DFT results

rock-salt ScAs in Fm-3m was studied in PET-OMAD-S (machine-learned potential), where its bulk modulus B0 equals 90 GPa.

Within OFR2, tetragonal Ga2CoNi in P4/mmm is found to have a density of states within about 0.2 eV of the Fermi energy of 0.466 states/eV per atom and a mean Fermi speed of 4.374 10⁵ m/s.

Within DFT-r2SCAN, tetragonal Cu2BaB2 in I4/mmm is found to have an atomic volume of 16 A^3/atom.

rutile GeO2 in P42/mnm (+1.6% strain along the [001] axis, no transverse cell relaxation) was studied in PBEsol+D3(BJ), where its total energy per atom referenced to zero strain equals 4.079 meV per atom and its uniaxial stress (tension positive) equals 8.536 GPa.